First-principles data

Crystal; Symmetry; System; Theory; Remark; Result; measured
FeTbB; #129; -; r2SCAN; "4f moments left out; the magnetic order is undecided"; "largest atomic moment 1.80 μB; magnetisation 0.41 T; size of the spin polarisation at Fermi level 28 %; lead of parallel spins over the best other order 0.0 meV per magnetic atom"; -
ZnBa2As2; #72; -; r²SCAN's bands fitted to HSE06's (with spin-orbit coupling); -; band gap of the bands used, in HSE06 with spin-orbit coupling 1.11 eV; -
Mn4Fe3Al; Immm; -; r2SCAN; -; formation energy -0.06 eV per atom; -
monoclinic gadolinium tungstate; -; -; r2SCAN; the magnetic order is undecided; "largest atomic moment 6.88 μB; magnetisation 0.69 T; lead of parallel spins over the best other order 0.0 meV per magnetic atom"; -
Cd2MgS3(1 0 0); #36; -; r2SCAN; -; ionization energy 6.63 eV; -
sulvanite-type copper tantalum telluride; -; -; r2SCAN; -; magnetic moment 0.00 μB per atom; -
Zn3SeS2; Cc; -; an optimally tuned hybrid (PBE-based); -; "tuned share of exact exchange at short range 34.9 %; spread of the Wannier function that it's tuned on 2.97 Å²"; -
Nb2TaC2(01-15); #166; -; r2SCAN; -; surface energy 2.12 J/m²; -
Cu3Pt(1 1 0); #221; -; r2SCAN; -; surface energy 1.88 J/m²; -
Cs2ZrO3; Cmcm; -; PBE0; -; "calculated least direct gap 6.17 eV; density 5.14 g/cm³; energy above competing phases -58 meV/atom"; density = 5.2 g/cm³ (orthorhombic, theoretical (X-ray) density)
double perovskite MoNiBa2O6; -; temperature: 300, mass of: Ba, mass: 87.6; Boltzmann equation in r²SCAN+U, with Ba's mass set to 87.6; without scattering by spins; "lattice thermal conductivity along b at 300 K by the Boltzmann equation in r2SCAN+U, with one element's mass changed 7.66 W/(m K); lattice thermal conductivity along c at 300 K by the Boltzmann equation in r2SCAN+U, with one element's mass changed 7.66 W/(m K)"; -
AlCd2AgO4; #121; -; B3LYP; -; calculated band gap 1.71 eV; -